First-principles data

Formula & System & Theory & Bader partial charge on the reacting W atom in the transition-state structure [e] & Bader partial charge on the reacting C atom in the transition-state structure [e] & Bader partial charge on the reacting H atom in the transition-state structure [e] \\
\hline
bare tungsten(110) & reaction HfCp(NMe2)3 → C11H22HfN3* + H* (by C-H scission; HfCp(NMe2)3 = (cyclopentadienyl)tris(dimethylamido)hafnium) at a full inhibitor layer of 2,2,6,6-tetramethyl-3,5-heptanedione (enol) (bound by Hthd → C11H19O2* + ½ H2; 1.3 per nm²), lateral cell area: 1.48 nm² & r2SCAN+rVV10 & 0.11 & 0.50 & -0.35 \\